compound & case & functional & remark & result \\
\hline
a free-standing (111) film of 5 cation layers cut from polar orthorhombic (Pca21) Hf0.5Zr0.5O2 & polar axis c, Hf and Zr in alternate planes, 1×2 cell, with 3 × (F⁻ added on the positive face and O replaced by F on the negative face) per 91 Å² cell & LDA on r2SCAN+rVV10 geometries & not checked against measurements & energy of the crystal that it was cut from relative to the bulk monoclinic (P21/c) phase 43.3 meV per cation; vacuum level at the polarization's positive face minus that at its negative face 0.52 eV \\
unsupported (101) nanosheet comprising 8 cationic layers of orthorhombic Pca21-ZrO$_2$ & polar axis ∥ c, double-sided H$_2$O adsorption at 3 per 37 Å² per face & one-shot HSE06 on r2SCAN+rVV10 orbitals and geometries & not checked against measurements & energy of the crystal that it was cut from relative to the bulk monoclinic (P21/c) phase 62.4 meV per cation \\
unsupported (111) nanosheet comprising 5 cationic layers of orthorhombic Pca21-HfO$_2$ & bulk polarization along c, pristine surfaces & r2SCAN on r2SCAN+rVV10 geometries & not checked against measurements & energy of the crystal that it was cut from relative to the bulk monoclinic (P21/c) phase 61.7 meV per cation; vacuum level at the polarization's positive face minus that at its negative face -2.24 eV \\